First-principles data

1. tetragonal BaTiPt in P4/nmm, Pt-site Ni (NiPt), 1-in-8 replacement: LDA (remark: doubtful: it includes the strain energy of another functional's geometry) substitution energy 1.99 eV
2. Pb2ZrTiO6 in Cm, N substituting for O (next to 2 Zr), 1 in 18: AM05 (remark: doubtful: it includes the strain energy of another functional's geometry) substitution energy 5.05 eV
3. rhombohedral La8As4PSe3 in R-3m, La-site K (KLa) (next to 3 As and 3 Se), 1-in-16 replacement: mBEEF (remark: doubtful: it includes the strain energy of another functional's geometry) substitution energy 1.53 eV
4. tetragonal Ca2Ni4PAs3 in P-4m2, P-site Se (SeP), 1-in-4 replacement: r2SCAN substitution energy 0.30 eV
5. LuBiO3 in Cc, Sb substituting for Bi (3-fold site), 1 in 8: SG4 (remark: doubtful: it includes the strain energy of another functional's geometry) substitution energy -0.23 eV
6. orthorhombic ScNi2Ge3 in Fmmm, Ni-site Pt (PtNi) (5-fold site), 1-in-8 replacement: LDA (remark: doubtful: it includes the strain energy of another functional's geometry) substitution energy 0.10 eV
7. rhombohedral Hf5N4 in R-3m, Hf-site Zr (ZrHf) (site 1 of 3), 1-in-20 replacement: PET-OMAD-S (machine-learned potential) substitution energy -0.11 eV
8. tetragonal ScRh2Pt in P4/mmm, Sc-site Ti (TiSc), 1-in-8 replacement: PBEsol substitution energy 0.00 eV
9. rhombohedral Ba2AgO6I in R-3, I-site Se (SeI), 1-in-4 replacement: PET-OMat-S+D3(BJ) (machine-learned potential) substitution energy 0.32 eV
10. Mn2AlB2 MAB phase, Mn-site W (WMn), 1-in-10 replacement: HSE06 (remark: doubtful: it includes the strain energy of another functional's geometry) substitution energy -3.41 eV
11. rhombohedral Ga2Al3 in R-3m, Al-site Pb (PbAl) (next to 6 Al and 6 Ga), 1-in-21 replacement: r2SCAN substitution energy 1.19 eV
12. tetragonal Cu2HgSnTe4 in I-42m, Hg-site Pd (PdHg), 1-in-4 replacement: r2SCAN+rVV10 substitution energy 0.23 eV
13. triclinic In4Ga2N5As in P1, Ga-site Si (SiGa) (4-fold site), 1-in-4 replacement: PET-OMAD-S (machine-learned potential) substitution energy -0.42 eV
14. K4ZnBi2 in C2221, As substituting for Bi, 1 in 8: r2SCAN substitution energy -0.27 eV
15. tetragonal WFe2Ni in P4/mmm, Fe-site Al (AlFe), 1-in-16 replacement: SevenNet-l3i5 (machine-learned potential) substitution energy -0.32 eV
16. monoclinic Ta5Nb2MoC8 in C2/m, Nb-site vanadium, 1-in-4 replacement: r2SCAN substitution energy 0.42 eV
17. monoclinic Li2CoGeS4 in Pc, S-site As (AsS) (site 1 of 4), 1-in-16 replacement: HSE06 substitution energy 2.52 eV
18. orthorhombic KNbO3, K-site Ba (BaK), 1-in-6 replacement: r2SCAN+SOC substitution energy -2.14 eV
19. 4H-NbSe2 in P-6m2, Hf substituting for Nb (site 3 of 3), 1 in 12: r2SCAN+D3(BJ) substitution energy -0.69 eV
20. β-TaNO, Ta-site Au (AuTa), 1-in-8 replacement: HSE06 substitution energy 11.53 eV
21. tetragonal Mn3FeAl4 in P4/mmm, Fe-site Os (OsFe), 1-in-4 replacement: MACE-MPA-0 (machine-learned potential) (remark: doubtful: it relaxed to a cell whose proportions differ from the given one's by over 8%) substitution energy 0.02 eV
22. orthorhombic Sr2Ag3ZnAl4 in C222, Ag-site Cd (CdAg) (4-fold site), 1-in-9 replacement: r2SCAN substitution energy 0.06 eV
23. Pd2In3 in P-3m1, Pb substituting for In (6-fold site), 1 in 18: vdW-DF-cx (remark: doubtful: it includes the strain energy of another functional's geometry) substitution energy 0.81 eV
24. tetragonal La7Bi3N2 in I4/mmm, Bi-site In (InBi) (9-fold site), 1-in-6 replacement: HSE06 (remark: doubtful: it includes the strain energy of another functional's geometry) substitution energy 1.11 eV
25. ZnV2O4 in I41/amd, Cd substituting for Zn, 1 in 4: PBEsol (remark: not the ground state) substitution energy 1.12 eV
26. tetragonal AuCu2SbS4 in I-42m, Au-site Mg (MgAu), 1-in-4 replacement: PET-OMat-S (machine-learned potential) substitution energy -2.58 eV
27. rhombohedral Sc4Ir2In in R-3m, Ir-site Pd (PdIr), 1-in-8 replacement: PET-MAD-S 1.6 (machine-learned potential) substitution energy 0.30 eV
28. hexagonal close-packed Ru, substitutional Be atom (BeRu), 1-in-36 replacement: HSE06 substitution energy 0.49 eV
29. Cr3Mn3Te8 in R-3m, S substituting for Te (next to 3 Cr and 1 Mn), 1 in 16: r2SCAN substitution energy -0.62 eV
30. orthorhombic BaNi2Cu3 in Cmcm, Ni-site Pd (PdNi), 1-in-8 replacement: SCAN+rVV10 (remark: doubtful: it includes the strain energy of another functional's geometry) substitution energy -0.59 eV
31. tetragonal Ta2Se in P4/nmm, Se-site N (NSe), 1-in-8 replacement: PET-MAD-S 1.6 (machine-learned potential) (remark: doubtful: it includes the strain energy of another functional's geometry) substitution energy 0.05 eV
32. tetragonal Mg4ScSe5 in I4/mmm, Mg-site Ca (CaMg) (site 2 of 2), 1-in-20 replacement: TM (remark: doubtful: it includes the strain energy of another functional's geometry) substitution energy -1.53 eV